Computed values

| formula | case | theory | remark | core-level O 1s binding-energy shift (relative to its element's mean in the defect-free film) [eV] |
|---|---|---|---|---|
| amorphous InGaZnO4 | O atom (neighbours Ga at 1.96 Å (which has 5 O), Ga at 2.07 Å (5 O), In at 2.21 Å (5 O), In at 2.22 Å (6 O); 3.74 Å from the defect) at interstitial H (charge -1; as H on metal; nearest metals Ga at 1.7 Å, Zn at 1.8 Å, Ga at 2.9 Å, Zn at 2.9 Å and Ga at 3.2 Å) | r2SCAN ΔSCF | not checked against measurements; a learned potential made the glass; usually not the lowest form at this charge; without the cell's charged background, about 0.2 eV higher per unit of positive charge | -0.12 |